DFT results

- Co_4 cluster on the bare WC(0001) surface with W as the outermost layer, most stable cluster geometry obtained, surface reaction not included: r²SCAN+rVV10 (remark: this method missed its lab check) per-atom dissociation energy of the supported cluster into isolated adatoms 0.08 eV, energy cost of splitting off one atom as an isolated adatom 0.13 eV, average energy per atom needed to remove all atoms of the cluster from the surface to vacuum as free atoms 4.52 eV, dissociation energy into adsorbed 2-atom and 2-atom clusters 0.61 eV
- vacancy of W beside O on Se's site in free-standing monolayer 2H-WSe2: DFT-HSE06 (remark: a charge is only barely stable; such values missed their lab check) ε(+1/0) − Ev 0.06 eV, donor ionization energy (+1/0) 2.02 eV, ε(+1/0) vs. vacuum -5.42 eV, ε(−1/−2) − Ev 2.03 eV, Ec − ε(−1/−2) 0.04 eV, ε(-1/-2) vs. vacuum -3.44 eV
- alpha-quartz silica in #154, boron–sodium defect pair (B_Si–Na_i), charge 0, atom: Na with 6 O at 2.14 to 2.54 Å and 1 B at 2.64 Å, part of the defect: HSE06 ΔSCF on r²SCAN geometries (remark: such values missed their lab check, which had only other elements) ΔEB(Na 1s) relative to Na_i (q = +1) -1.41 eV
- Al on Cu's site in amorphous Cu50Ta50, mean over sites: PBEsol on r²SCAN geometries (remark: the same calculation in r2SCAN missed its lab check; a learned potential made the glass; only 2 sites gave a value; sites were chosen for an easy hop of the host's atom) activation energy of the vacancy hop relative to that of Cu itself (difference in barriers minus vacancy binding) -0.24 eV
- decomposition of *SiH3N(CH3)2 to *N(CH3)2 and *SiH3 over ScSi(010): non-spin-polarized r²SCAN+rVV10//rev-vdW-DF2 (remark: the same calculation in rev-vdW-DF2 missed its lab check; these minima needn't be the lowest) forward Eb with the local minimum just ahead of the TS on the path as initial state 0.221 eV, reverse activation energy relative to the adjacent product-side local minimum 0.403 eV
- the gas-phase dissociative electron attachment e⁻ + MgF(OH) → MgF + OH⁻: ωB97M-V//ωB97X-D3(BJ) (remark: not checked against measurements) thermochemical onset at 0 K 2.95 eV
- InGaZnO4 with an amorphous structure, O atom (bonded to 1 In, 1 Ga and 2 Zn; 3.81 Å from the defect) at interstitial H (charge +1; as a hydroxyl; nearest metals Zn at 2.2 Å, In at 2.6 Å, Ga at 2.7 Å, In at 2.8 Å and Ga at 2.9 Å): HSE06 on r²SCAN geometries (remark: such values missed their lab check; a learned potential made the glass) ¹⁷O NMR quadrupolar coupling parameter C_Q 1.95 MHz
- Dy-substituted rutile TiO2 with interstitial hydrogen (8-f.u. supercell, 1 Dy_Ti, 1 H_i), lowest in energy of the arrangements tried, cell shape and volume relaxed, space group P1: DD-PBE0 on r²SCAN+rVV10 geometries (remark: not checked against measurements; 4f levels left out) calculated band-gap energy 3.63 eV
- clean NiSi(010) slab (Miller indices referred to the Pnma cell with b shortest), Si atom (in FSi; bonded to F, and to Ni and 2 Si of the surface) of reacted SiF2 (split into FSi (on Ni and Si) and F (on Si)), coverage = 0.89/nm2: PBEsol ΔSCF on r²SCAN+rVV10 geometries (remark: not checked against measurements; the thin slab distorts; the surface is metastable, as it has a lower form; other products may be lower) Si 2p3/2 binding energy shift relative to Si bonded to 2 F in gas-phase SiF2, with the work function of the adsorbate-free surface added -5.36 eV
- near-interface Mg_Ga plus H in an a-Al2O3/a-InGaZnO4 stack, a-InGaZnO4 side of interface 1, d = 2.3 Å: DFT-HSE06 (remark: one site in one model; a metastable level; includes a wider rearrangement of the stack; this method missed its lab check) (+2/+1) charge transition level above the VBM of amorphous InGaZnO4 1.92 eV, (+1/0) charge transition level above the VBM of amorphous InGaZnO4 0.65 eV
- isolated neutral La–Hg atom pair, Φ = V/VC, with VC the bare-nucleus Coulomb repulsion, lowest electronic state found: scalar-relativistic r²SCAN (remark: not checked against measurements; r2SCAN's free La atom has a configuration that isn't the lowest in CCSD(T)) screening function at r = 2 Å 0.000206, screening function at r = 2.2 Å 9.94e-05, screening function at r = 2.4 Å 3.9e-05, screening function at r = 2.6 Å 5.66e-06, screening function at r = 2.8 Å -1.14e-05, screening function at r = 3 Å -1.87e-05
- interstitial H in amorphous In-Ga-Zn oxide (In:Ga:Zn = 10:1:1), 177-atom sample no. 2, Fermi level at the conduction band minimum, against ½H2: DFT-r2SCAN (remark: a learned potential made the glass; not checked against measurements; the trap may ionise in a larger cell; includes a lasting rearrangement of the glass) minimum formation energy across sites in the -1 charge state (O–H configuration with two electrons trapped nearby) 1.03 eV
- CH3C(CH)OH* + O* → CH3C(C)OH* + OH* on Ru(0001): RPBE//rev-vdW-DF2 (remark: not checked against measurements) energy of reaction with all species adsorbed separately 0.03 eV
- dititanium nitride (Ti2N) in #136, Ni_i migration: DFT-r2SCAN Ni magnetic moment at the saddle point 0.0 μB, V_rel (saddle point) 9.8 Å^3, closest Ni-Ti contact in the saddle-point configuration 2.13 Å, closest Ni-N contact in the saddle-point configuration 2.43 Å
- W adatom on W(1 ML)/Ta(110), pseudomorphic: RPBE (remark: the same calculation in r2SCAN+rVV10 missed its lab check on metal adatoms; the added element's arrangement is assumed) E_ads (vs. isolated atom, negative = bound) -6.462 eV
- Mo2N in I41/amd, randomly placed H atoms on N sites, 6.2 per 100 lattice sites, or 19% of the N sites: DFT-PBEsol (remark: the perfect host distorts too; even the perfect host changes shape in PBEsol, so it may not keep this structure) Fermi-level DOS per atom 0.53 states/(eV atom)
- Rh_3 on single-layer MoS2, most stable of the structures adsorbed flat: r²SCAN+rVV10 minimum Rh–Rh distance within the cluster 2.95 Å, minimum distance to surface S atoms 2.20 Å, qB(cluster) 0.54 e, ms of the cluster (Hirshfeld, net) 2.1 μB, cluster–substrate binding energy excluding the relaxation of the detached cluster (positive = bound) 6.81 eV
- the gas-phase dissociation Ru(CO)(PF3) → Ru(PF3) + CO: r²SCAN-D4//ωB97X-D3(BJ) (remark: not checked against measurements; a ground state's spin is unsure) bond dissociation energy at 0 K 2.16 eV
- bare TiO2 anatase (101) surface, Cl atom (bonded to Ti of the surface) of reacted SiMe3Cl (split into C3H9Si (on O) and Cl (on Ti)), coverage = 0.86/nm2: PBEsol ΔSCF on r²SCAN+rVV10 geometries (remark: not checked against measurements; other products may be lower) Cl 2p3/2 BE shift (ref. Si-bonded Cl in TMCS gas) -2.10 eV
- gas-phase EI fragmentation of (LiCl)2 giving [LiCl]⁺ + LiCl + 2e⁻: r²SCAN-D4//ωB97X-D3(BJ) (remark: not checked against measurements) thermochemical onset at 0 K 11.79 eV
- one Ir atom on free-standing monolayer 1H-WSe2 with one Se vacancy in the upper face: rev-vdW-DF2 on r²SCAN+rVV10 geometries (remark: the same calculation in r2SCAN+rVV10 missed its lab check) E_bind at the most favourable binding site, free-atom reference, positive when bound 6.07 eV, relative energy of the permeation transition state (reference: isolated atom) -2.72 eV, relative energy of the deepest site (zero: adatom on pristine sheet) -3.24 eV, transition-state energy for passing through the sheet, relative to an adatom on the pristine sheet 0.11 eV
- Cl-terminated Si(001)-(2×1), reaction AsH3(g) + Cl* → AsH2* + HCl(g) (exchange with a surface group; the two bonds swap partners) at a surface Ge atom next to Ge, 2.36 nm² supercell: transition-state theory on ωB97M-V//r²SCAN+rVV10 (remark: not checked against measurements) log rate (base 10, s⁻¹ per free site) with the gas at 1 Torr as the initial state, at 400 °C -3.5, log rate (base 10, s⁻¹ per free site) with the gas at 1 Torr as the initial state, at 600 °C -2.1, log rate (base 10, s⁻¹ per free site) with the gas at 1 Torr as the initial state, at 800 °C -1.2, log rate (base 10, s⁻¹ per free site) with the gas at 1 Torr as the initial state, at 1000 °C -0.5
- isolated neutral Sc–Re atom pair, lowest electronic state found, relative to the separated-atom limit: scalar-relativistic CCSD(T) (remark: not checked against measurements; lacks spin-orbit coupling, which matters here; less sure, as one determinant describes the pair poorly) interaction energy ΔE_int at 1.8 Å 0.295 eV
- an N dangling bond (backed by two Al and one Ga) near the interface of Si3N4 on the polar faces of Al0.25Ga0.75N, 0.8 Å into the Al0.25Ga0.75N from interface 2, the N face, (000-1), of Al0.25Ga0.75N against Si3N4, total charge 0, reaction: N• + H2 → N-H + H: DFT-r2SCAN (remark: one path at one site in one model; the released atom ends up bonded, not free; the start is hardly a minimum; the H2 is bound to the site; not checked against measurements) forward activation energy 0.00 eV